First-principles data

According to r²SCAN, neutral hydrogen in an interstitial position in Nb2IrSi2 (C2/m) (30-atom supercell, elemental reference states) has an energy of formation of 0.13 eV. According to HSE06, neutral interstitial carbon in Zr4AuSnC2 (P-6m2) (32-atom supercell, elemental reference states) (remark: doubtful: it includes the strain energy of another functional's geometry) has an energy of formation of 1.06 eV. According to r²SCAN+SOC, neutral argon in an interstitial position in YRhAu2 (P4/mmm) (32-atom supercell, elemental reference states) (remark: doubtful: it includes the strain energy of another functional's geometry) has an energy of formation of 6.36 eV. According to HSE06, a neutral barium antisite on the indium site in Ba2OsInO6 (Fm-3m) (40-atom supercell, elemental reference states) (remark: not the ground state; doubtful: it includes the strain energy of another functional's geometry) has an energy of formation of 1.55 eV. At the HSE06 level, a neutral S-on-Se antisite in Rb2Cd2SSe2 (C2/m) (28-atom cell, from the pure elements) (remark: doubtful: it includes the strain energy of another functional's geometry) shows an energy of formation of 0.14 eV. At the HSE06 level, a neutral arsenic monovacancy in HfNi7As2 (I4/mmm) (50-atom supercell, elemental reference states) (remark: doubtful: it includes the strain energy of another functional's geometry) shows an energy of formation of 2.53 eV. At the PBEsol level, a neutral carbon monovacancy in SnSi3CGe3 (Pmm2) (32-atom supercell, elemental reference states) shows an energy of formation of -0.20 eV. At the r²SCAN+rVV10 level, a neutral sulfur vacancy (site 2 of 4) in sulphur (P212121) (32-atom supercell, elemental reference states) (remark: doubtful: it includes the strain energy of another functional's geometry) shows an energy of formation of 0.18 eV. At the LAK level, a neutral yttrium monovacancy (site 2 of 2) in Y2In3Al3N8 (P-4) (32-atom supercell, elemental reference states) (remark: doubtful: it includes the strain energy of another functional's geometry) shows an energy of formation of 8.18 eV. According to PET-OMat-S (machine-learned potential), a neutral Se vacancy (6-fold site) in Sb3Se4 (R-3m) (49-atom cell, Se-rich) (remark: doubtful: it includes the strain energy of another functional's geometry) has an energy of formation of -0.23 eV. According to SCAN, a neutral arsenic monovacancy (6-fold site) in ScRh6As4 (P-6m2) (33-atom supercell, elemental reference states) (remark: doubtful: it includes the strain energy of another functional's geometry) has an energy of formation of 2.73 eV. According to r²SCAN, a neutral copper monovacancy (site 1 of 2) in CaPd6Cu6 (C2/m) (26-atom supercell, elemental reference states) has an energy of formation of 1.28 eV. At the r²SCAN-L level, a neutral tin antisite on the sulfur site in PbSnSSe (P2/m) (32-atom supercell, elemental reference states) (remark: doubtful: it includes the strain energy of another functional's geometry) shows an energy of formation of 2.15 eV. At the r²SCAN+SOC level, a neutral gold antisite on the copper site in CaAu10Cu2 (P-1) (26-atom supercell, elemental reference states) (remark: doubtful: it includes the strain energy of another functional's geometry) shows an energy of formation of 0.19 eV. At the PBEsol level, neutral helium in an interstitial position in Sc2TeSe (P-6m2) (36-atom supercell, elemental reference states) shows an energy of formation of 1.58 eV. At the r²SCAN level, a neutral iridium monovacancy (4-fold site) in Y2Ir3PtSi4 (P-4m2) (30-atom supercell, elemental reference states) shows an energy of formation of 2.11 eV. At the LDA level, a neutral copper monovacancy (site 3 of 3) in LaNi6Cu6 (C2/m) (26-atom supercell, elemental reference states) (remark: doubtful: it includes the strain energy of another functional's geometry) shows an energy of formation of 1.37 eV. According to r²SCAN, a neutral selenium antisite on the lead site (site 4 of 4) in Pb8S5Se3 (P-1) (32-atom supercell, elemental reference states) has an energy of formation of 2.53 eV. At the MACE-MPA-0 (machine-learned potential) level, a neutral oxygen monovacancy (site 1 of 2) in LiRuO3 (C2/m) (30-atom supercell, elemental reference states) shows an energy of formation of 1.70 eV. According to HSE06, a neutral Se-on-Pb antisite (site 2 of 5) in Mg3Pb5S7Se (Cm) (48-atom cell, from the pure elements) (remark: doubtful: it includes the strain energy of another functional's geometry) has an energy of formation of 2.14 eV. At the HSE06 level, a neutral Pt-on-Ag antisite (site 2 of 7) in PtPdAg14 (Amm2) (32-atom cell, from the pure elements) (remark: doubtful: it includes the strain energy of another functional's geometry) shows an energy of formation of -0.23 eV. At the HSE06 level, neutral oxygen in an interstitial position in CsRu2As2 (I4/mmm) (25-atom supercell, elemental reference states) (remark: doubtful: it includes the strain energy of another functional's geometry) shows an energy of formation of -2.11 eV. At the PBEsol level, a neutral copper antisite on the aluminum site (12-fold site) in IrCu2Al4 (Cmmm) (28-atom supercell, elemental reference states) shows an energy of formation of 0.82 eV. At the PET-OMAD-S (machine-learned potential) level, a neutral silicon monovacancy (site 2 of 13) in Ge2Si13C (Cm) (32-atom supercell, elemental reference states) shows an energy of formation of 2.14 eV. According to r²SCAN+D4, a neutral gallium antisite on the indium site (next to 1 As and 3 N) in InGaNAs (Cm) (32-atom supercell, elemental reference states) has an energy of formation of 0.08 eV. According to PBEsol, a neutral lithium monovacancy in CsLiTlBi (R3m) (32-atom supercell, elemental reference states) has an energy of formation of 1.08 eV. According to PBEsol, neutral interstitial magnesium in Mg3CdZn2O6 (C222) (24-atom supercell, elemental reference states) has an energy of formation of 2.10 eV. According to MACE-MPA-0 (machine-learned potential), a neutral silicon monovacancy in stishovite (silicon dioxide) (24-atom simulation cell, O-rich chemical potentials) has an energy of formation of 5.13 eV. According to PBEsol, a neutral fluorine monovacancy in PdNF (P-1) (36-atom supercell, elemental reference states) has an energy of formation of 2.89 eV. According to N12, neutral interstitial tin in Pb5SnS6 (C2/m) (36-atom supercell, elemental reference states) (remark: doubtful: it includes the strain energy of another functional's geometry) has an energy of formation of 1.90 eV. At the HSE06 level, a neutral phosphorus antisite on the palladium site (4-fold site) in La2Pd4P3 (C2) (36-atom supercell, elemental reference states) (remark: doubtful: it includes the strain energy of another functional's geometry) shows an energy of formation of 2.58 eV. At the SevenNet-l3i5 (machine-learned potential) level, neutral interstitial platinum in Pt5ZnAs (P4/mmm) (28-atom supercell, elemental reference states) shows an energy of formation of 1.92 eV.